1. monoclinic diindium trisulfide [C2/m]: r2SCAN meta-GGA mean net atomic charge of In from Bader analysis 1.44 e, mean net atomic charge of S from Bader analysis -0.96 e
2. trigonal TlFe$_{2}$Br$_{6}$Cl$_{2}$ [P$\bar{3}$]: HSE06 hybrid DFT calculated band-gap energy 0.79 eV
3. Sc3NiRh2In3 [P-62m]: r2SCAN meta-GGA color coordinate L* 77, CIE a* -1, CIE 1976 b* coordinate 3, CIELAB chroma C* 3
4. YZr2Rh3 [P4/mmm]: r2SCAN meta-GGA reflectance at a wavelength of 450 nm 37 %, reflectance at a wavelength of 550 nm 44 %, reflectance at a wavelength of 633 nm 48 %, reflectance at a wavelength of 650 nm 49 %
5. BaSn2 [P63/mmc]: r2SCAN meta-GGA smallest tin–tin separation d$_{min}$ 2.94 Å, first-neighbor distance r(Ba–Sn) 3.51 Å
6. Pd4Au3Al [I4/mmm]: r2SCAN meta-GGA first-neighbor distance r(Pd–Al) 2.70 Å, first-neighbor distance r(Pd–Au) 2.70 Å
7. Sc3Zr13 [Amm2]: r2SCAN meta-GGA atomic volume 23.6 Å³ per atom
8. HfTe2 [R-3m]: r²SCAN+rVV10 hafnium 5d occupation number per atom 2.8, tellurium 5s occupation number per atom 1.8, DOS-weighted average of E − E$_{F}$ over occupied Te 5s states -11.25 eV, tellurium 5p occupation number per atom 4.4, DOS-weighted average of E − E$_{F}$ over occupied Te 5p states -2.82 eV